According to r²SCAN ΔSCF on r²SCAN+rVV10 geometries, a surface W atom (bonded to 10 W, and to F and W of the adsorbate; level with the adsorbate-free surface's top heavy atom; one of 2 alike) beside the adsorbed product of the step WF6 → WF5* + F* on bare (110)-oriented tungsten surface (surface coverage 0.88 nm⁻²) (remark: its lab check passed, but had no case like this; the product may have lower forms) has a W 4f7/2 core-level binding energy relative to EF (calibrated against one experimental peak) of 31.28 eV, a W 4f7/2 CLS relative to the substrate component of -0.11 eV, a W 4f7/2 BE shift from the substrate line (initial-state part only) of -0.02 eV and a final-state contribution to the W 4f7/2 core-level shift relative to the substrate peak of -0.09 eV.
At the PBEsol level, tetragonal (P42/nmc) ZrO2 with Ga on 6.25% of the cation sites and compensating vacancies on 1.56% of the O sites (clamped to the polar phase's (001) plane at -2% biaxial strain, in its own lowest orientation, one quasi-random Zr30Ga2O63 cell) (remark: not checked against measurements) shows a shortest lattice parameter of the pseudocubic cell of 4.940 Å, a bpc (apc ≤ bpc ≤ cpc) of 5.101 Å and a pseudocubic long-axis length of 5.142 Å.
According to rev-vdW-DF2, Rh_Pt in free-standing monolayer 1T-PtS2 (remark: a lower bound, as the guest's own compounds aren't counted; not checked against measurements) has an E_f (q = 0, Pt-rich, μ_Rh = μ(fcc Rh)) of 0.63 eV and an E_f (q = 0, S-rich, μ_Rh = μ(fcc Rh)) of -0.36 eV.
At the LAK on r²SCAN geometries level, an O atom (bonded to 4 Zn; 2.38 Å from the defect) at an O vacancy holding two H (charge 0; as two H on metals; the missing O was bonded to 1 In, 1 Ga and 2 Zn; nearest metals Zn at 1.7 Å, Ga at 1.9 Å, Zn at 2.3 Å, In at 2.4 Å and Zn at 3.5 Å) in amorphous In-Ga-Zn oxide (In:Ga:Zn = 1:3:2) (remark: such values missed their lab check; a learned potential made the glass) shows a C_Q(¹⁷O) of 2.63 MHz.